First-principles data

Compound	Functional	Partial atomic charge (Hirshfeld) on Co in product 1 [e]	Newly formed C–H bond distance in product 2 [Å]	Mayer bond order of the new C-H bond in the second product	Partial atomic charge of carbon in the second product (Hirshfeld method) [e]
the gas-phase abstraction Co(EtCp)2 + CH3 → Co(cyclo[C(CHCH3)CHCHCHCH])(EtCp) + CH4	ωB97X-D3(BJ)	0.22	1.10	1.00	-0.17